DFT results

Ta2NbVTeSe7, isolated sheet by DFT (PBE) → net magnetization 0.2 μB per atom
cubic Li4ZnCdCl8 (F-43m, #216) by DFT (PBEsol) → average volume per atom 20 Å^3/atom
orthorhombic antimony telluride (Pnma, #62), isolated sheet, 2 layers thick by DFT-LDA → ionisation energy 4.7 eV
tetragonal HfVO4 (I-4m2, #119) by DFT (PBE) → net magnetization 0.2 μB per atom
cubic MnCo3(111) surface (Pm-3m, #221), film thickness 5.9 Å by optB86b-vdW (remark: doubtful) → electron work function 5.3 eV
monoclinic In2Al4Ga2As5N3 (Pm, #6) by r2SCAN+D4 (remark: doubtful: it includes the strain energy of another functional's geometry) → alloy formation enthalpy from the Pm parent compounds In2Ga6As5N3 and In2Al6As5N3 32.15 meV per atom
tetragonal RuNiAl2(110) surface (P4/mmm, #123), film thickness 6.3 Å by DFT (PBEsol) → ⟨dNN⟩ 2.494 Å, slab thickness between the outermost nuclei 4.246 Å, shortest interatomic distance 2.419 Å
chalcopyrite copper aluminum disulfide(110) surface, film thickness 3.7 Å by DFT (PBEsol) → E_surf 0.5 J m⁻²
Hf2ZrTi2S10 (C2), sheet, 1 layer by PBE+D3(BJ) → hole effective mass (harmonic mean over directions) 0.209 m0
monoclinic Mg2Cd6Se4TeS3 (Cm, #8) by DFT (PBEsol) → E_f -0.7 eV per atom
orthorhombic ordered Sc0.5Al0.5N(010) surface (Pmmn, #59), film thickness 6.5 Å by DFT-LDA → electron affinity 3.2 eV
pyrite-type CdS2, Cl_{S}, x_Cl = 6.25% by DFT (PBEsol) → calculated maximum bandgap in the neighbourhood of the Fermi energy 1.102 eV, calculated HOMO-LUMO energy gap ΔEHL 0.000 eV